First-principles data

[r²SCAN+rVV10] α-cristobalite SiO2(101) with 2.4 OSiMe3 and 2.4 OH per nm², O atom (in C3H6O2; bonded to C, and to Si of the surface) of reacted EtCOOH (turned into C4H9O2 (with CH3 from the slab, on Si)), coverage 0.61 per nm² (remark: one of several forms of this termination; other products may be lower): bond length d(O-C) = 1.42 Å, adsorbate–substrate bond distance d(O–Si) = 1.64 Å, height h above the top non-H atom of the adsorbate-free slab = -1.2 Å